| formula | space group | theory | mean atomic volume [Å³ per atom] |
|---|---|---|---|
| ordered Al₂Te₀.₅S₂.₅ | Imm2, No. 44 | DFT (PBEsol) | 24.2 |
| Al₂Ga₄Te₃S₃ | Cm, No. 8 | r2SCAN+D3(BJ) | 25.5 |
| Fe5CoPt4 | Pmmm | DFT (r2SCAN) | 13.5 |
| ordered CuInTe₀.₇₅Se₀.₂₅S | P1, No. 1 | DFT (PBEsol) | 24.2 |
| yttrium orthoscandate | R-3, No. 148 | hybrid DFT (HSE06) | 13.0 |
| LaPtGe₃ | Fmm2, No. 42 | DFT (PBEsol) | 19.9 |
| ordered Sr₀.₅Ca₀.₅Te₂ | P4/nbm, No. 125 | DFT (PBEsol) | 31.7 |
| CsZnCd₃PAs₂ | Fmmm, No. 69 | SevenNet-l3i5 (machine-learned potential) | 27.0 |